DFT results

With EAM (force field), we obtain for Fe5Co4Ni [P4/mmm] an elastic constant C44 of 123.7 GPa.